| Crystal | Symmetry | Theory | Result |
|---|---|---|---|
| MgNb2Se4 | C2/m | r2SCAN | product of resistivity and electron mean free path along the least favourable axis 100 ×10⁻¹⁶ Ω m² |
| TiVPt2 | P4/mmm | r2SCAN | product of resistivity and electron mean free path along the least favourable axis 11.4 ×10⁻¹⁶ Ω m²; charge-current spin polarization Pj 9 % |